Calculated properties

| crystal | symmetry | case | theory | remark | result |
|---|---|---|---|---|---|
| Y$_{6}$PAs$_{5}$ | No. 12 | Ba$_\text{Y}$ defect (site 1 of 2), 1 in every 18 substituted | DFT (r2SCAN) | - | substitution energy 2.47 eV |
| ordered In$_{0.2}$Al$_{0.8}$Sb (100) surface | No. 82 | slab thickness = 9.8 Å | DFT (r2SCAN) | doubtful: it includes the strain energy of another functional's geometry | surface energy 0.96 J/m² |
| Sc2Pd2Ga | Immm | (100) surface, 8.5 Å film | vdW-DF3-opt1 | - | work function 4.29 eV |
| La$_{2}$FeAlC | No. 123 | - | MACE-MPA-0 (machine-learned potential) | - | volume 21.2 Å³ per atom |
| ordered Sc$_{0.4}$Ga$_{0.2}$Al$_{0.4}$N | No. 166 | Sc$_\text{Al}$[0] defect, 40-atom supercell | DD-r²SCANH | - | calculated widest gap near the Fermi level 2.498 eV; calculated gap between filled and empty levels 2.498 eV |
| Ba$_{2}$FeBiO$_{6}$ | No. 225 | - | r²SCAN+rVV10 | not the ground state | net magnetic moment 0.30 μB per atom |
| MgGa$_{2}$ | No. 139 | - | GAM | - | lowest optical phonon at the zone centre (negative if imaginary) 123.2 cm⁻¹ |
| Ba4ScNb3O12 | Im-3m | neutral Nb vacancy, 40-atom cell | DFT (PBEsol) | - | density of states within about 0.4 eV of the Fermi level 0.177 states/eV per atom |
| ordered AlAs$_{0.5}$Sb$_{0.5}$ | No. 166 | - | PET-OMat-S (machine-learned potential) | - | bulk modulus 65 GPa |
| SrCuAs | No. 194 | Pd$_\text{Cu}$ defect, 1 in every 8 substituted | DFT (PBEsol) | - | substitution energy -0.59 eV |
| Ti2NbC2N | I4mm | - | DFT (PBEsol) | - | density of states within about 0.4 eV of the Fermi level 0.333 states/eV per atom |
| Ir2Co | C2/m | (100) surface, 9.3 Å film | SOGGA | doubtful: it includes the strain energy of another functional's geometry | surface energy 3.55 J/m² |
| Cs$_{2}$SnCl$_{2}$I$_{2}$ | No. 139 | V$_\text{Cl}$[0] defect, 35-atom supercell | WC | - | net spin moment of the cell 1 μB; largest spin moment on one atom 0.326 μB |
| Mo$_{2}$C | No. 162 | N$_\text{C}$ defect (site 1 of 2), 1 in every 9 substituted | DFT (r2SCAN) | - | lattice constant a 5.207 Å; lattice constant c 4.756 Å; mean distance from the doped site to its 6 nearest neighbours 2.094 Å; change in volume per atom -0.255 % |
| WC-type HfS | No. 187 | Br$_\text{S}$ defect, 1 in every 18 substituted | r²SCAN+SOC | doubtful: it includes the strain energy of another functional's geometry | substitution energy 3.25 eV |
| Hf$_{2}$Ti$_{2}$CN$_{3}$ | No. 123 | B$_\text{C}$ defect, 1 in every 4 substituted | MACE-MPA-0 (machine-learned potential) | - | substitution energy 0.66 eV |
| Mg$_{2}$PbS$_{3}$ | - | (11-20) film, approximately 8 Å thick, indexed in the ordered unit cell, with Sn on the outermost Pb sites | hybrid DFT (HSE06) | - | ionization potential 5.47 eV |
| MgCu$_{9}$In$_{2}$ | No. 12 | V$_\text{Cu}$[0] defect (site 1 of 3), 36-atom simulation cell, with respect to the elemental phases | DFT (r2SCAN) | - | formation energy 0.49 eV |
| HfGa$_{2}$ | No. 65 | V$_\text{Hf}$[0] defect, 36-atom supercell | DFT (r2SCAN) | - | mean outward shift of the defect site's first shell of neighbours -0.099 Å; largest shift of a host atom 0.238 Å |
| NbVMo2 | Fm-3m | neutral Mo-on-Nb antisite, 32-atom cell | DFT (PBEsol) | - | density of states within about 0.4 eV of the Fermi level 0.699 states/eV per atom |
| CaVB4 | P6/mmm | - | TPSS | - | density of states within about 0.4 eV of the Fermi level 0.335 states/eV per atom |
| TiRhCu2 | I4/mmm | - | MACE-MPA-0 (machine-learned potential) | without LO-TO splitting | highest zone-center phonon frequency 260 cm⁻¹ |
| SrTcO$_{3}$ (100) surface | No. 12 | slab thickness = 18.2 Å | r²SCAN+D3(BJ)-ATM | - | surface energy 0.62 J/m² |
| Lu$_{2}$Pt (001) surface | No. 62 | slab thickness = 12.7 Å | DFT (r2SCAN) | - | work function 2.98 eV |
| ordered PbS$_{0.4}$Se$_{0.6}$ | No. 71 | - | OFR2 | doubtful | mean electron effective mass 0.15 electron masses |
| MgCu5 | R32 | (10-10) surface, 7.8 Å film | r²SCAN+rVV10 | - | density of states within about 0.2 eV of the Fermi level 0.319 states/eV per atom |
| YTiGe | No. 139 | - | DFT (LDA) | doubtful: it includes the strain energy of another functional's geometry | formation energy -0.70 eV per atom |
| Nb$_{3}$N | No. 62 | - | hybrid DFT (HSE06) | doubtful: it includes the strain energy of another functional's geometry | formation energy -0.73 eV per atom |
| HfPdSi (001) surface | No. 62 | slab thickness = 7.5 Å | DFT (r2SCAN) | - | surface energy 2.51 J/m² |
| ordered InTe$_{0.25}$Se$_{0.375}$S$_{0.375}$ | No. 6 | - | r²SCAN+D3(BJ) | - | lattice constant a 6.974 Å; lattice constant b 4.044 Å; lattice constant c 17.16 Å |
| Ru$_{2}$RhCo$_{3}$Al$_{6}$ | No. 1 | Ga$_\text{Co}$ defect (site 1 of 3), 1 in every 9 substituted | DFT (r2SCAN) | doubtful | spin polarisation near the Fermi level 5.59 %; net spin moment of the cell 1.495 μB; largest spin moment on one atom 0.900 μB |
| K$_{4}$Na$_{2}$AsBi | No. 187 | S$_\text{As}$ defect, 1 in every 4 substituted | DFT (r2SCAN) | - | lattice constant a 5.540 Å; lattice constant c 10.86 Å; mean distance from the doped site to its 11 nearest neighbours 3.528 Å; change in volume per atom 0.606 % |